DFT results

Formula  Space group  Case  Theory  Remark  Result
Al2O3 on Si(001) with a SiO2 interlayer  -  interface 4, the lower (001) face of Si against SiO2  HISS  one small model of the interface; the same calculation in HSE06 missed its lab check  ΔE_v (Si VBM − a-SiO2 VBM) 4.16 eV; conduction-band discontinuity ΔE_c, amorphous SiO2 minus Si 2.98 eV
amorphous multicomponent oxide with In, Ga and Zn cations in a mole ratio of 1:1:2  -  O atom (bonded to 2 Ga and 1 Zn at 1.85 to 1.90 Å), defect-free, melt-quenched sample 1  LAK on r2SCAN geometries  such values missed their lab check; a learned potential made the glass  ¹⁷O QCC (C_Q) 4.73 MHz
gas-phase reaction SiMe3(NEt2) + HF → SiMe2F(NEt2) + CH4  -  -  transition-state theory on ωB97M(2)//PBE0-D3(BJ)  not checked against measurements; the barrier from the reactants' complex may be much higher  lg(k′/s⁻¹) at 200 °C and 100 Pa coreactant partial pressure, pseudo-first-order -13.3; lg(k′/s⁻¹) at 300 °C and 100 Pa coreactant partial pressure, pseudo-first-order -10.6; lg(k′/s⁻¹) at 400 °C and 100 Pa coreactant partial pressure, pseudo-first-order -8.7
α-quartz SiO2  -  Cd_Si center, total magnetic moment 1 μB for q = -1 and 0 μB for q = -2  HISS  such values missed their lab check  emission FWHM at 0 K for electron capture in charge state -1 0.60 eV
the product complex of the gas-phase ligand exchange TaF5 + Si2H6 → TaHF4 + SiH3SiH2F  -  singlet  ωB97X-D3(BJ)  -  entropy difference ΔS vs. free reactants (298 K, 1 bar) -141.8 J/(mol K); Hirshfeld fragment charge (first reactant) -0.12 e
amorphous HfO2 with 6.7×10¹⁴ OH/cm²  -  acetic acid adsorbed, supercell area of 1.19 nm²  optB88-vdW//r2SCAN+rVV10  not checked against measurements; one patch of a glass that a learned potential made  molecular adsorption energy (negative if bound) -1.29 eV
ionizing electron–TaCl(OH) collision in the gas phase that yields the TaCl cation, a neutral OH fragment and 2 free electrons  -  -  r2SCAN-D4//ωB97X-D3(BJ)  not checked against measurements; a ground state's spin is unsure  thermochemical threshold E_th(0 K) 13.04 eV
bond-breaking step that turns adsorbed CH3CCCCH2 into adsorbed CH2CCCCH2 plus hydrogen adatom on Co/Si-terminated CoSi2(110)  -  -  RPBE//rev-vdW-DF2  -  forward activation barrier from the adsorbed reactant 1.02 eV
BCl3 on a (2×2)-O overlayer at hcp hollows on Ru(0001), θ_O = 1/4 ML  -  molecular adsorption, coverage 0.99 nm⁻²  vdW-DF2  at best metastable, as a reacted form is lower in r2SCAN+rVV10  shortest B_ads–Ru_surf bond distance 2.29 Å
2H-AlN  -  H_i center, total magnetization (μB): 0 for q = +1, 1 for q = 0, metastable minimum for q = +1  HSE06  one charge is never the lowest (negative U); such energies were too low in their lab check  vertical electron photoionization energy of the defect in charge state 0 5.20 eV; vertical emission energy for radiative capture of a hole by the defect in charge state 0 0.40 eV
the gas-phase dissociation MoO2HCl → MoO2Cl + H  -  -  r2SCAN-D4//ωB97X-D3(BJ)  not checked against measurements  bond strength (BDE, 0 K) 2.97 eV
the gas-phase dissociative ionization e⁻ + MoCp(NO) → Mo(NO) + Cp⁺ + 2 e⁻  -  -  r2SCAN-D4//ωB97X-D3(BJ)  not checked against measurements; a ground state's spin is unsure  thermochemical threshold E_th(0 K) 11.61 eV
isolated C⁰–Ag⁰ atom pair  -  lowest electronic state found, interaction energy divided by the bare nuclear Coulomb repulsion  scalar-relativistic r2SCAN  not checked against measurements  screening function Φ(R = 0.45 Å) 0.0881; screening function Φ(R = 0.5 Å) 0.0733; screening function Φ(R = 0.6 Å) 0.0496; screening function Φ(R = 0.7 Å) 0.0324; screening function Φ(R = 0.8 Å) 0.0211; screening function Φ(R = 0.9 Å) 0.0139
metathesis reaction PtCl2(CO)2 + BH3 → PtHCl(CO)2 + BH2Cl in the gas phase  -  -  ωB97M-V//ωB97X-D3(BJ)  -  Eckart tunneling coefficient of the highest-lying transition state at 100 °C 1; Eckart tunneling coefficient of the highest-lying transition state at 200 °C 1; Eckart tunneling coefficient of the highest-lying transition state at 300 °C 1; Eckart tunneling coefficient of the highest-lying transition state at 400 °C 1
melt-quenched amorphous InGaZnO4 (quench rate 3 K/ps)  -  O atom (bonded to 1 In and 3 Ga; to 1 In and 2 Ga without the defect; 2.87 Å from the defect) at an O vacancy (charge +2; the missing O was bonded to 2 In and 2 Ga; nearest metals Ga at 2.0 Å, Ga at 2.3 Å, In at 2.5 Å, In at 2.5 Å and Ga at 3.0 Å)  r2SCAN  such values missed their lab check; a learned potential made the glass  ¹⁷O QCC (C_Q) -3.05 MHz; electric-field-gradient (EFG) asymmetry η 0.74
O in place of one Ta atom 3.3 Å below the N-terminated ε-TaN(10-11) surface  -  O relaxes off the site  rev-vdW-DF2  this method missed its lab check on pure metals; metastable, as the impurity lies over 1 eV lower away from the site  substitution energy of O for Ta (O referenced to gas-phase H2O minus H2, Ta to solid Ta) 4.19 eV
monoclinic ZrO2(010) between TiN(001) electrodes with 5.5 more O per nm²  -  O atom (bonded to 3 Zr at 2.08 to 2.24 Å and 1 La at 2.34 Å; bonded to the added La; 4.6 Å into the monoclinic ZrO2(010) from the electrode's outer plane) at La on Zr's site (2.8 Å into the monoclinic ZrO2(010) from the electrode's outer plane) in a stack  r2SCAN ΔSCF  atoms' shifts narrowly missed their lab check; one small model of the interface; includes a wider rearrangement of the stack; the shift's zero is unsure by a few tenths of an eV  ΔE_B(O 1s) with respect to the mean E_B 3 to 5.5 Å from the metal in monoclinic ZrO2(010) without the defect 0.01 eV
Si0.5Ge0.5(100)-(2×1) slab whose dimer atoms each carry one H  -  Sn atom (in C6H18N3Sn; bonded to 3 N, and to Ge of the surface) of reacted Sn(NMe2)4 (split into C6H18N3Sn (on Ge) and C2H6N (on Si)), adsorbed at a surface density of 0.82 × 10¹⁴ per cm²  HSE06 ΔSCF on r2SCAN+rVV10 geometries  its lab check passed, but had no case like this; one random arrangement of the alloy; its calibration, in a metal, may not carry over; other products may be lower  Sn 3d5/2 BE (vs. E_vac of the adsorbate-free surface, one-point calibration to experiment) 490.39 eV
amorphous multicomponent oxide with In, Ga and Zn cations in a mole ratio of 2:1:3  -  interstitial H (charge 0; as H on metal; nearest metals Zn at 1.8 Å, Zn at 1.9 Å, Zn at 2.6 Å, Ga at 2.6 Å and Zn at 3.0 Å)  HSE06 on r2SCAN geometries  not checked against measurements; a learned potential made the glass; the structure isn't a minimum in HSE06; this form is never the stable one in HSE06  overall ESR hyperfine broadening from In, Ga and H nuclei (standard deviation σ) 18.1 mT; standard deviation σ of the entire In, Ga and H hyperfine pattern in ESR after removing the nucleus with the largest contribution 3.1 mT; normalized participation ratio of the spin density (~160-atom cell) 0.036
an extra Cu atom in amorphous As2Se3  -  charge 0, mean over cells  r2SCAN  a learned potential made the glass; the guest binds to a flaw of the glass in some cells  Q_Bader(Cu) at the initial minimum of the migration path 0.45 e; total spin moment at the initial state (IS) of the hop 1 Bohr magnetons; first-neighbor distance of Cu at the starting point of the migration path 2.38 Å; strain energy of the amorphous host at the initial state of the hop 1.09 eV
gaseous RuOF2  -  -  PBE0-D3(BJ)  a ground state's spin is unsure  electric dipole moment 1.72 D; orbital energy of the HOMO, ε_HOMO -8.42 eV; calculated H-L gap 4.01 eV; zero-point vibration energy 17.5 kJ/mol; standard-state entropy at 298 K 305 J/(mol K)
Os  P63/mmc  free-standing 0.73 nm diameter [0001] nanowire, 13 atoms per repeat, 300 K, current along the wire, by projection on atomic spheres  r2SCAN  magnetic here, unlike the bulk, perhaps spuriously; functionals differ widely on its moments; a lower magnetic state may have been missed  ballistic conductance fraction at undercoordinated sites 94.0 %
reaction 3/4 WSi2(s) + WCl6(g) → 7/4 W(s) + 3/2 SiCl4(g)  -  -  RPBE//rev-vdW-DF2  this method missed its lab check, putting depositions too far uphill  reaction energy from total electronic energies -2.68 eV; Gibbs reaction energy at 200 °C, all gases at 1 bar each -3.10 eV; Gibbs reaction energy at 300 °C, all gases at 1 bar each -3.18 eV; Gibbs reaction energy at 400 °C, all gases at 1 bar each -3.26 eV
otherwise H-covered 4H-SiC(0001) with bilayer steps  -  reaction SiH3* + H* → SiH2* + H2(g) (elimination from an adsorbed fragment; the group's H leaves with the other site's H, and its Si atom bonds to that site) at an atom of a step's edge and the lower terrace's nearest (C-SiH3 and Si-H), 2.62 nm² cell  r2SCAN+rVV10  not checked against measurements  ΔE to the non-interacting products (reaction energy) 0.72 eV; surface reaction energy excluding product desorption 0.69 eV; desorption energy E_des (gaseous product) 0.03 eV